Relaxed structures from a DFT study of interstitial C near the interface of Al2O3 on 4H-SiC(0001)

They can include metastable forms and reference structures, such as a clean host or a free molecule. Learned potentials proposed many of the starting structures, and made any amorphous part.

A periodic cell (Al50C76H4O81Si75, charge +2), relaxed in HSE06:
286
Lattice="11.0974 0 0 -0.4268 11.0892 0 0.2194 0.2714 24.2736" pbc="T T T"
C 8.163 0.783 0.118
C 10.31 3.067 0.218
C 7.301 3.731 0.21
C 4.269 4.418 0.167
C 6.473 6.64 0.214
C 0.422 8.194 0.195
C 8.669 8.9 0.239
C 5.574 9.611 0.177
C 0.04 0.081 0.276
C 5.161 1.502 0.311
C 3.417 7.501 0.27
C 2.574 10.466 0.261
C 2.201 2.322 0.36
C 1.276 5.215 0.351
C 9.448 5.965 0.423
Si 4.727 6.168 0.738
Si 6.474 0.251 0.785
Si 8.593 2.506 0.78
Si 5.596 3.254 0.83
Si 1.685 6.994 0.835
Si 6.889 8.386 0.763
Si 8.986 10.669 0.842
Si 0.445 1.828 0.87
Si 7.719 5.434 0.889
Si 3.907 9.197 0.883
Si 0.855 9.889 0.855
Si 3.475 1.06 0.968
Si 2.623 4.039 0.985
Si 10.692 4.724 1.04
Si 9.901 7.687 0.973
C 6.462 0.286 2.714
C 8.589 2.51 2.721
C 5.593 3.253 2.743
C 4.726 6.198 2.68
C 1.733 6.942 2.748
C 6.911 8.429 2.686
C 9.012 10.659 2.75
C 3.46 1.05 2.819
C 0.48 1.794 2.772
C 2.607 4.012 2.84
C 7.723 5.461 2.782
C 9.872 7.698 2.836
C 3.879 9.188 2.78
C 0.893 9.923 2.752
C 10.706 4.727 2.876
Si 6.885 2.018 3.349
Si 5.205 7.91 3.276
Si 2.14 8.67 3.334
Si 1.742 0.551 3.398
Si 9.859 1.295 3.381
Si 3.904 2.781 3.419
Si 0.899 3.501 3.447
Si 8.985 4.223 3.417
Si 6.013 4.977 3.366
Si 3.036 5.745 3.386
Si 0.043 6.462 3.439
Si 8.155 7.192 3.389
Si 10.286 9.433 3.401
Si 7.309 10.152 3.354
Si 4.34 10.919 3.371
C 5.214 7.894 5.189
C 2.129 8.662 5.237
C 1.751 0.552 5.299
C 9.863 1.298 5.29
C 6.874 2.017 5.267
C 3.897 2.767 5.313
C 0.904 3.505 5.33
C 8.995 4.24 5.309
C 6.019 4.976 5.273
C 3.038 5.735 5.293
C 0.04 6.46 5.321
C 8.152 7.208 5.294
C 10.295 9.437 5.302
C 7.306 10.156 5.267
C 4.318 10.89 5.288
Si 3.884 9.108 5.542
Si 6.466 0.296 5.893
Si 3.452 1.046 5.91
Si 0.469 1.784 5.929
Si 8.573 2.521 5.914
Si 5.61 3.257 5.907
Si 2.611 4.005 5.924
Si 10.705 4.733 5.931
Si 7.723 5.482 5.912
Si 4.752 6.194 5.887
Si 1.739 6.937 5.909
Si 9.862 7.708 5.915
Si 6.883 8.443 5.892
Si 0.9 9.927 5.913
Si 9.009 10.666 5.906
C 3.79 8.703 7.392
C 6.477 0.35 7.792
C 3.456 1.118 7.808
C 0.477 1.789 7.821
C 8.576 2.546 7.807
C 5.623 3.269 7.801
C 2.611 4.032 7.818
C 10.701 4.74 7.818
C 7.732 5.506 7.799
C 4.774 6.176 7.795
C 1.711 6.931 7.809
C 9.87 7.719 7.798
C 6.86 8.454 7.802
C 0.921 9.922 7.818
C 9.004 10.671 7.8
C 3.991 9.668 8.172
Si 8.177 0.839 8.446
Si 5.186 1.572 8.445
Si 10.278 3.017 8.44
Si 4.338 4.461 8.447
Si 9.435 5.999 8.445
Si 8.598 8.94 8.442
Si 10.703 11.153 8.443
Si 2.17 2.336 8.457
Si 7.317 3.797 8.461
Si 1.292 5.208 8.468
Si 6.465 6.717 8.467
Si 3.4 7.183 8.489
Si 0.467 8.193 8.467
Si 5.845 9.789 8.59
Si 2.441 10.651 8.597
C 8.123 0.81 10.336
C 5.175 1.57 10.311
C 10.271 3.005 10.316
C 4.329 4.507 10.338
C 9.454 6.019 10.312
C 6.464 6.727 10.341
C 3.455 7.467 10.327
C 0.479 8.185 10.348
C 8.574 8.956 10.318
C 10.724 11.135 10.324
C 2.196 2.312 10.364
C 7.322 3.819 10.371
C 1.323 5.228 10.37
C 5.627 9.691 10.42
C 2.574 10.477 10.432
Si 0.47 1.785 10.913
Si 8.558 2.531 10.915
Si 5.628 3.292 10.944
Si 8.994 10.677 10.924
Si 6.421 0.349 11.022
Si 3.489 1.12 11.009
Si 2.624 4.032 10.97
Si 10.677 4.742 10.952
Si 7.786 5.56 11.043
Si 4.773 6.236 10.955
Si 1.735 6.944 10.983
Si 9.852 7.734 10.974
Si 6.898 8.425 11.035
Si 3.886 9.201 10.963
Si 0.872 9.893 11.003
H 0.509 1.732 12.384
H 4.722 6.239 12.439
O 10.556 4.672 12.527
O 9.065 10.751 12.547
O 6.188 0.4 12.637
O 8.431 2.459 12.563
O 5.613 3.217 12.604
O 2.79 4.045 12.64
O 1.833 6.909 12.626
O 9.741 7.907 12.616
O 6.912 8.294 12.62
O 3.81 9.295 12.59
O 0.861 9.665 12.626
O 3.641 1.193 12.665
O 7.978 5.74 12.657
Al 4.257 10.842 13.502
Al 4.033 2.925 13.59
Al 8.11 7.425 13.581
Al 9.376 4.083 13.692
Al 1.949 8.462 13.738
Al 10.164 9.422 13.727
Al 9.575 1.032 13.782
Al 6.914 2.364 13.773
Al 2.556 5.404 13.983
O 10.347 2.603 14.127
O 10.496 11.107 14.409
O 7.967 1.028 14.613
O 5.155 1.962 14.648
O 7.752 3.774 14.589
O 8.687 8.907 14.624
O 2.701 10.122 14.586
O 3.942 4.398 14.749
O 2.852 7.072 14.738
O 0.442 8.723 14.803
O 2.039 1.692 14.884
Al 1.102 11.076 14.906
O 1.262 4.548 14.973
Al 0.708 2.8 15.079
O 9.776 5.212 15.063
O 5.144 10.473 15.137
O 7.636 6.812 15.246
Al 7.955 5.132 15.742
Al 6.687 11.182 15.789
Al 0.137 5.486 16.007
Al 3.818 9.614 16.071
Al 8.145 8.379 16.235
Al 4.75 1.383 16.259
Al 4.456 4.396 16.441
Al 2.84 7.163 16.504
O 10.95 2.382 16.635
Al 0.369 8.605 16.639
O 0.582 10.689 16.629
O 0.981 6.879 16.657
O 6.246 4.375 16.76
O 4.524 8.007 16.819
O 2.304 8.885 16.843
O 6.408 1.38 16.898
O 7.361 10.009 16.899
O 3.465 11.125 17.012
O 4.062 2.777 17.146
O 9.698 8.447 17.161
O 8.9 5.068 17.326
O 3.261 5.534 17.272
Al 0.232 0.957 17.598
O 0.352 4.687 17.647
Al 6.856 2.943 17.705
O 7.287 7.443 17.713
Al 10.039 3.563 17.76
Al 1.92 10.448 17.857
O 8.535 2.624 18.102
Al 5.626 7.778 18.2
O 1.854 1.101 18.387
Al 1.882 5.167 18.417
Al 8.645 6.485 18.364
Al 3.285 2.116 18.587
O 0.576 9.061 18.617
O 9.656 11.203 18.551
Al 7.118 10.305 18.686
O 5.54 9.477 18.885
Al 9.891 9.078 18.982
O 10.652 2.576 19.216
O 2.384 3.556 19.21
O 2.696 9.985 19.343
Al 9.147 1.444 19.401
O 6.163 3.455 19.36
O 9.817 7.245 19.43
O 4.602 1.18 19.478
O 5.356 6.452 19.505
O 7.367 0.805 19.552
O 8.182 9.299 19.618
O 1.694 6.431 19.682
Al 4.304 10.462 19.671
O 8.13 5.516 19.767
Al 1.777 8.414 19.832
Al 6.475 5.113 19.939
Al 1.018 2.827 20.11
Al 5.921 2.041 20.45
O 3.372 8.12 20.612
Al 9.426 6.289 20.924
O 1.517 1.359 21.047
Al 4.422 6.878 21.041
O 10.204 9.69 20.963
O 9.612 1.151 21.2
O 0.668 4.169 21.182
Al 1.498 5.801 21.417
Al 8.509 9.182 21.408
O 4.502 10.321 21.436
Al 11.151 0.258 21.488
O 1.364 9.088 21.517
O 4.418 2.546 21.605
O 3.416 5.467 21.605
O 11.021 6.833 21.737
O 8.281 7.396 21.721
O 7.199 2.331 21.792
O 6.44 5.137 21.778
O 5.718 7.863 21.85
O 9.24 4.689 22.017
Al 3.022 9.324 22.03
O 7.259 10.349 21.974
Al 2.986 1.435 22.121
Al 8.251 0.934 22.369
Al 7.652 3.95 22.51
Al -0.018 8.521 22.506
Al 5.74 9.581 22.477
Al 3.938 4.056 22.603
Al 6.879 6.774 22.555
Al 10.832 4.201 22.723
O 2.755 10.957 23.043
O 0.373 0.357 23.142
O 3.533 8.069 23.141
O 9.359 9.148 23.124
O 2.608 2.804 23.184
O 1.221 5.24 23.218
H 5.353 1.771 23.491
H 9.722 6.282 23.608

A periodic cell (Al50C76H4O81Si75, charge +2), relaxed in HSE06:
286
Lattice="11.0974 0 0 -0.4268 11.0892 0 0.2194 0.2714 24.2736" pbc="T T T"
C 8.17 0.788 0.12
C 10.32 3.075 0.222
C 7.309 3.736 0.204
C 4.277 4.429 0.171
C 6.48 6.647 0.217
C 0.431 8.203 0.201
C 8.675 8.905 0.243
C 5.58 9.618 0.174
C 0.05 0.084 0.283
C 5.166 1.504 0.305
C 3.423 7.51 0.27
C 2.579 10.473 0.258
C 2.21 2.328 0.363
C 1.286 5.227 0.358
C 9.462 5.972 0.416
Si 4.734 6.182 0.742
Si 6.479 0.256 0.79
Si 8.601 2.511 0.78
Si 5.603 3.254 0.817
Si 1.694 7.009 0.848
Si 6.894 8.396 0.765
Si 8.995 10.675 0.845
Si 0.454 1.833 0.872
Si 7.734 5.44 0.874
Si 3.909 9.21 0.877
Si 0.868 9.893 0.871
Si 3.483 1.063 0.973
Si 2.631 4.046 0.985
Si 10.703 4.732 1.042
Si 9.911 7.694 0.975
C 6.463 0.291 2.72
C 8.595 2.515 2.72
C 5.597 3.25 2.727
C 4.737 6.223 2.706
C 6.915 8.441 2.689
C 9.022 10.666 2.749
C 3.467 1.054 2.825
C 0.488 1.799 2.775
C 2.614 4.018 2.839
C 7.744 5.466 2.765
C 1.743 6.965 2.765
C 9.88 7.703 2.837
C 3.877 9.212 2.755
C 0.91 9.921 2.771
C 10.719 4.737 2.879
Si 6.04 4.966 3.312
Si 5.19 7.981 3.28
Si 1.75 0.554 3.407
Si 9.866 1.3 3.381
Si 6.89 2.02 3.35
Si 3.908 2.782 3.416
Si 0.907 3.504 3.447
Si 9.001 4.224 3.412
Si 3.026 5.752 3.374
Si 0.055 6.473 3.447
Si 8.16 7.2 3.379
Si 2.18 8.69 3.392
Si 10.296 9.439 3.404
Si 7.318 10.166 3.355
Si 4.338 10.91 3.4
C 6.062 4.956 5.217
C 5.193 8.004 5.196
C 1.753 0.553 5.304
C 9.866 1.306 5.288
C 6.875 2.029 5.273
C 3.899 2.773 5.311
C 0.917 3.509 5.331
C 9.017 4.238 5.306
C 3.054 5.744 5.301
C 0.061 6.469 5.333
C 8.156 7.208 5.284
C 2.183 8.686 5.298
C 10.295 9.439 5.3
C 7.314 10.174 5.263
C 4.32 10.903 5.3
Si 4.811 6.247 5.557
Si 6.455 0.303 5.903
Si 3.46 1.043 5.917
Si 0.474 1.781 5.927
Si 8.574 2.52 5.919
Si 5.602 3.259 5.902
Si 2.623 3.999 5.924
Si 10.726 4.737 5.934
Si 7.756 5.479 5.889
Si 1.76 6.974 5.933
Si 9.866 7.713 5.912
Si 6.898 8.463 5.878
Si 3.884 9.18 5.903
Si 0.901 9.92 5.924
Si 9.014 10.673 5.905
C 5.219 6.367 7.395
C 6.438 0.295 7.794
C 3.455 1.047 7.808
C 0.456 1.77 7.814
C 8.552 2.525 7.813
C 5.594 3.282 7.811
C 2.564 3.969 7.824
C 10.721 4.727 7.822
C 7.784 5.466 7.787
C 1.694 6.953 7.832
C 9.841 7.713 7.796
C 6.895 8.494 7.783
C 3.879 9.162 7.822
C 0.899 9.908 7.815
C 9.006 10.681 7.795
C 4.273 6.091 8.175
Si 8.133 0.797 8.443
Si 5.174 1.521 8.432
Si 10.266 2.998 8.44
Si 9.478 5.982 8.447
Si 8.599 8.977 8.44
Si 10.713 11.137 8.441
Si 2.147 2.24 8.458
Si 7.305 3.776 8.48
Si 1.302 5.214 8.489
Si 6.734 6.8 8.486
Si 0.42 8.198 8.459
Si 5.587 9.675 8.475
Si 2.592 10.431 8.461
Si 4.214 4.244 8.585
Si 3.23 7.608 8.604
C 8.109 0.788 10.334
C 5.164 1.554 10.301
C 10.256 2.987 10.314
C 9.441 6.007 10.312
C 6.452 6.718 10.305
C 0.458 8.165 10.347
C 8.559 8.948 10.311
C 10.717 11.115 10.321
C 2.178 2.279 10.363
C 7.302 3.804 10.389
C 4.303 4.456 10.416
C 1.311 5.207 10.391
C 3.412 7.479 10.436
C 5.573 9.666 10.368
C 2.595 10.428 10.361
Si 0.453 1.758 10.911
Si 8.546 2.505 10.914
Si 4.752 6.229 10.949
Si 8.988 10.665 10.921
Si 6.401 0.306 10.992
Si 3.473 1.067 10.97
Si 5.62 3.244 10.987
Si 2.577 3.989 11.011
Si 10.657 4.721 10.955
Si 7.773 5.547 11.045
Si 1.699 6.923 11.028
Si 9.834 7.73 10.973
Si 6.864 8.447 11.002
Si 3.873 9.21 11.013
Si 0.892 9.879 10.971
H 0.483 1.722 12.382
H 4.787 6.216 12.432
O 10.519 4.656 12.528
O 9.066 10.738 12.546
O 6.184 0.379 12.615
O 3.614 1.157 12.632
O 8.43 2.44 12.565
O 5.589 3.172 12.64
O 9.726 7.902 12.614
O 6.888 8.299 12.588
O 3.791 9.308 12.641
O 0.887 9.654 12.601
O 2.737 4.006 12.672
O 7.937 5.758 12.65
O 1.792 6.872 12.671
Al 4.262 10.873 13.527
Al 3.954 2.856 13.617
Al 8.086 7.441 13.567
Al 9.365 4.054 13.706
Al 1.971 8.479 13.733
Al 10.171 9.417 13.719
Al 9.573 1.018 13.776
Al 6.905 2.335 13.762
Al 2.542 5.404 13.997
O 10.342 2.588 14.138
O 10.511 11.107 14.395
O 7.962 1.013 14.608
O 5.098 1.864 14.633
O 7.735 3.759 14.584
O 8.68 8.915 14.616
O 2.7 10.15 14.612
O 2.873 7.075 14.743
O 2.057 1.724 14.846
O 3.923 4.364 14.756
O 0.449 8.724 14.792
Al 1.114 11.097 14.9
O 1.247 4.555 14.983
Al 0.706 2.811 15.078
O 9.763 5.193 15.066
O 5.163 10.432 15.147
O 7.633 6.815 15.238
Al 7.942 5.13 15.734
Al 6.688 11.166 15.79
Al 0.12 5.49 16.013
Al 3.825 9.606 16.078
Al 8.148 8.38 16.231
Al 4.749 1.371 16.283
Al 4.447 4.392 16.442
Al 2.841 7.161 16.506
O 10.966 2.387 16.639
O 0.978 6.88 16.649
Al 0.376 8.608 16.625
O 0.594 10.706 16.623
O 6.24 4.371 16.753
O 4.522 8 16.835
O 2.303 8.883 16.844
O 6.415 1.384 16.889
O 7.373 10.009 16.907
O 3.478 11.111 17.032
O 4.063 2.771 17.154
O 9.705 8.454 17.151
O 8.889 5.066 17.323
O 3.255 5.53 17.274
Al 0.239 0.961 17.604
Al 6.861 2.946 17.702
O 0.342 4.698 17.656
O 7.291 7.444 17.711
Al 10.039 3.564 17.762
Al 1.921 10.446 17.86
O 8.539 2.621 18.099
Al 5.631 7.778 18.206
O 1.86 1.101 18.393
Al 1.878 5.17 18.421
Al 8.643 6.481 18.364
Al 3.286 2.119 18.6
O 0.58 9.068 18.615
O 9.662 11.206 18.552
Al 7.124 10.305 18.69
O 5.546 9.478 18.89
Al 9.896 9.079 18.975
O 10.654 2.58 19.219
O 2.381 3.56 19.213
O 2.697 9.988 19.349
Al 9.152 1.444 19.403
O 6.17 3.457 19.358
O 9.821 7.245 19.423
O 4.607 1.183 19.483
O 5.362 6.453 19.51
O 7.373 0.807 19.553
O 8.191 9.3 19.619
O 1.695 6.437 19.683
Al 4.308 10.462 19.672
O 8.135 5.515 19.77
Al 1.781 8.418 19.833
Al 6.479 5.114 19.942
Al 1.017 2.833 20.118
Al 5.928 2.043 20.45
O 3.378 8.123 20.61
Al 9.432 6.294 20.922
Al 4.427 6.883 21.046
O 10.211 9.694 20.968
O 1.52 1.368 21.053
O 9.62 1.156 21.203
O 0.674 4.178 21.189
Al 1.505 5.811 21.421
Al 8.518 9.185 21.409
O 4.508 10.323 21.437
Al 11.158 0.262 21.495
O 1.371 9.088 21.519
O 4.424 2.554 21.605
O 3.422 5.471 21.605
O 11.024 6.84 21.737
O 8.286 7.399 21.72
O 7.207 2.335 21.791
O 6.444 5.14 21.78
O 5.723 7.869 21.853
O 9.247 4.694 22.017
Al 3.029 9.326 22.032
O 7.268 10.354 21.973
Al 2.992 1.441 22.123
Al 8.258 0.937 22.372
Al 7.661 3.954 22.506
Al -0.011 8.53 22.51
Al 5.75 9.589 22.476
Al 3.945 4.063 22.604
Al 6.885 6.779 22.556
Al 10.839 4.213 22.729
O 2.757 10.963 23.04
O 0.384 0.347 23.148
O 3.532 8.062 23.139
O 9.363 9.147 23.128
O 2.618 2.812 23.187
O 1.228 5.255 23.224
H 5.354 1.76 23.485
H 9.747 6.295 23.602

A periodic cell (Al50C76H4O81Si75, charge +1, net moment 1 μB), relaxed in HSE06:
286
Lattice="11.0974 0 0 -0.4268 11.0892 0 0.2194 0.2714 24.2736" pbc="T T T"
C 8.17 0.778 0.119
C 10.317 3.061 0.219
C 7.306 3.726 0.21
C 4.274 4.41 0.164
C 6.479 6.635 0.211
C 0.43 8.188 0.197
C 8.678 8.896 0.233
C 5.58 9.607 0.171
C 0.049 0.075 0.277
C 5.167 1.495 0.311
C 3.423 7.494 0.261
C 2.58 10.459 0.26
C 2.208 2.315 0.364
C 1.283 5.21 0.354
C 9.455 5.96 0.422
Si 4.731 6.161 0.737
Si 6.479 0.245 0.791
Si 8.599 2.502 0.785
Si 5.6 3.247 0.833
Si 1.695 6.989 0.842
Si 6.898 8.383 0.76
Si 8.995 10.664 0.846
Si 0.452 1.822 0.877
Si 7.725 5.43 0.89
Si 3.914 9.19 0.882
Si 0.864 9.883 0.863
Si 3.483 1.052 0.975
Si 2.63 4.032 0.991
Si 10.699 4.719 1.044
Si 9.908 7.683 0.977
C 6.468 0.28 2.715
C 8.596 2.506 2.72
C 5.597 3.247 2.742
C 4.73 6.189 2.668
C 1.741 6.939 2.749
C 6.923 8.426 2.674
C 9.023 10.654 2.75
C 3.469 1.039 2.824
C 0.489 1.787 2.776
C 2.614 4.004 2.842
C 7.728 5.457 2.779
C 9.88 7.694 2.835
C 3.89 9.18 2.767
C 0.905 9.915 2.756
C 10.712 4.722 2.877
Si 5.216 7.901 3.27
Si 1.752 0.542 3.41
Si 9.867 1.29 3.386
Si 6.891 2.013 3.352
Si 3.91 2.771 3.429
Si 8.99 4.22 3.42
Si 6.016 4.972 3.366
Si 3.043 5.74 3.391
Si 0.051 6.458 3.442
Si 8.161 7.19 3.39
Si 2.159 8.665 3.352
Si 10.298 9.428 3.409
Si 7.318 10.147 3.356
Si 4.348 10.901 3.388
Si 0.905 3.495 3.453
C 5.239 7.873 5.152
C 2.156 8.655 5.245
C 1.76 0.544 5.307
C 9.87 1.296 5.292
C 6.881 2.018 5.263
C 3.901 2.754 5.319
C 0.907 3.5 5.333
C 8.998 4.239 5.307
C 6.022 4.97 5.269
C 3.041 5.729 5.293
C 0.042 6.455 5.319
C 8.161 7.206 5.29
C 10.31 9.434 5.308
C 7.317 10.154 5.264
C 4.334 10.872 5.298
Si 3.932 9.074 5.617
Si 6.477 0.299 5.901
Si 3.465 1.025 5.932
Si 0.478 1.777 5.937
Si 8.579 2.521 5.917
Si 5.614 3.253 5.91
Si 2.615 3.999 5.93
Si 10.707 4.73 5.935
Si 7.723 5.483 5.911
Si 4.758 6.196 5.885
Si 1.74 6.935 5.919
Si 9.866 7.705 5.918
Si 6.884 8.439 5.888
Si 0.924 9.914 5.93
Si 9.018 10.662 5.911
C 3.781 8.684 7.4
C 6.514 0.391 7.788
C 3.455 1.104 7.826
C 0.48 1.787 7.826
C 8.584 2.559 7.807
C 5.618 3.275 7.802
C 2.604 4.026 7.82
C 10.689 4.733 7.819
C 7.721 5.516 7.796
C 4.756 6.183 7.789
C 1.666 6.896 7.812
C 9.857 7.723 7.799
C 6.847 8.473 7.793
C 0.932 9.915 7.837
C 9.011 10.677 7.801
C 3.997 9.68 8.22
Si 8.186 0.855 8.441
Si 5.187 1.572 8.441
Si 10.278 3.018 8.438
Si 4.331 4.475 8.439
Si 9.426 6.002 8.441
Si 3.357 7.226 8.444
Si 8.581 8.948 8.435
Si 10.714 11.146 8.445
Si 2.178 2.326 8.46
Si 7.313 3.805 8.454
Si 1.277 5.201 8.466
Si 6.443 6.737 8.455
Si 0.459 8.187 8.468
Si 5.798 9.83 8.55
Si 2.48 10.608 8.639
C 8.12 0.822 10.337
C 5.166 1.579 10.314
C 10.266 3.013 10.316
C 4.322 4.518 10.332
C 9.445 6.025 10.311
C 6.452 6.741 10.333
C 3.434 7.479 10.307
C 8.565 8.963 10.314
C 10.712 11.143 10.328
C 2.189 2.324 10.37
C 7.318 3.828 10.366
C 1.313 5.232 10.371
C 0.469 8.195 10.356
C 5.622 9.709 10.41
C 2.545 10.507 10.487
Si 0.464 1.792 10.911
Si 8.554 2.541 10.91
Si 5.623 3.303 10.93
Si 10.671 4.75 10.95
Si 4.753 6.256 10.933
Si 3.87 9.219 10.937
Si 8.985 10.685 10.918
Si 6.414 0.355 11.015
Si 3.476 1.134 11.023
Si 2.618 4.043 10.962
Si 7.772 5.573 11.033
Si 1.732 6.952 10.974
Si 9.841 7.742 10.967
Si 6.88 8.444 11.022
Si 0.859 9.908 11.016
H 0.499 1.736 12.383
H 4.702 6.255 12.419
O 10.548 4.677 12.528
O 9.061 10.754 12.546
O 6.185 0.413 12.638
O 8.433 2.473 12.565
O 5.622 3.235 12.596
O 2.793 4.055 12.637
O 1.828 6.907 12.626
O 9.728 7.908 12.614
O 6.903 8.306 12.612
O 3.802 9.291 12.582
O 0.829 9.666 12.643
O 3.648 1.221 12.685
O 7.963 5.748 12.652
Al 4.251 10.837 13.48
Al 4.056 2.95 13.574
Al 8.098 7.43 13.566
Al 9.371 4.078 13.685
Al 1.949 8.465 13.727
Al 10.157 9.423 13.716
Al 9.569 1.033 13.775
Al 6.91 2.369 13.765
Al 2.551 5.415 13.964
O 10.344 2.602 14.131
O 10.475 11.104 14.424
O 7.965 1.035 14.614
O 7.751 3.778 14.591
O 8.68 8.91 14.622
O 2.695 10.116 14.586
O 5.171 2.004 14.657
O 3.94 4.413 14.744
O 2.847 7.077 14.737
O 0.44 8.729 14.809
O 2.02 1.668 14.91
Al 1.084 11.055 14.903
O 1.265 4.543 14.971
Al 0.705 2.794 15.08
O 9.777 5.207 15.063
O 5.129 10.499 15.136
O 7.636 6.815 15.243
Al 7.963 5.137 15.735
Al 6.683 11.189 15.786
Al 0.14 5.481 16.001
Al 3.808 9.619 16.065
Al 4.747 1.382 16.246
Al 8.142 8.379 16.228
Al 4.453 4.395 16.433
Al 2.838 7.163 16.499
O 10.941 2.385 16.64
Al 0.365 8.604 16.638
O 0.573 10.675 16.635
O 0.979 6.877 16.656
O 6.239 4.377 16.766
O 4.524 8.011 16.815
O 2.303 8.884 16.85
O 6.402 1.378 16.904
O 7.355 10.011 16.895
O 3.457 11.128 17.014
O 4.057 2.775 17.139
O 9.693 8.444 17.164
O 8.898 5.072 17.326
O 3.26 5.535 17.272
Al 0.226 0.951 17.585
O 0.351 4.687 17.646
Al 6.849 2.944 17.703
O 7.283 7.445 17.712
Al 10.035 3.566 17.761
Al 1.915 10.447 17.858
O 8.528 2.628 18.103
Al 5.622 7.779 18.198
O 1.844 1.101 18.384
Al 1.882 5.165 18.415
Al 8.643 6.489 18.363
O 9.648 11.211 18.547
Al 3.281 2.111 18.578
O 0.575 9.055 18.62
Al 7.118 10.306 18.683
O 5.538 9.478 18.883
Al 9.892 9.076 18.986
O 10.641 2.589 19.226
O 2.382 3.552 19.205
O 2.69 9.991 19.348
Al 9.144 1.449 19.402
O 6.16 3.455 19.362
O 9.818 7.242 19.431
O 4.6 1.179 19.476
O 5.355 6.453 19.507
O 7.366 0.804 19.553
O 8.181 9.297 19.615
O 1.694 6.428 19.683
Al 4.302 10.461 19.67
O 8.129 5.517 19.765
Al 1.777 8.41 19.833
Al 6.474 5.113 19.938
Al 1.016 2.825 20.108
Al 5.918 2.04 20.451
O 3.378 8.121 20.602
Al 9.427 6.285 20.924
O 10.206 9.695 20.95
O 1.516 1.358 21.045
Al 4.422 6.88 21.048
O 9.612 1.151 21.201
O 0.674 4.165 21.185
Al 1.502 5.797 21.421
Al 8.516 9.181 21.407
O 4.507 10.317 21.433
Al 11.15 0.258 21.49
O 1.366 9.077 21.518
O 4.417 2.542 21.605
O 3.42 5.462 21.603
O 11.023 6.828 21.737
O 8.284 7.396 21.72
O 7.2 2.329 21.791
O 6.444 5.136 21.776
O 5.724 7.863 21.847
O 9.244 4.685 22.014
Al 3.025 9.32 22.031
O 7.266 10.348 21.971
Al 2.983 1.43 22.124
Al 8.254 0.933 22.375
Al 7.654 3.948 22.513
Al -0.008 8.512 22.517
Al 5.747 9.582 22.477
Al 3.937 4.05 22.607
Al 6.883 6.773 22.556
Al 10.837 4.198 22.728
O 2.757 10.951 23.039
O 0.383 0.354 23.141
O 3.531 8.052 23.128
O 9.372 9.146 23.117
O 2.609 2.799 23.186
O 1.227 5.238 23.219
H 5.357 1.763 23.491
H 9.729 6.278 23.608
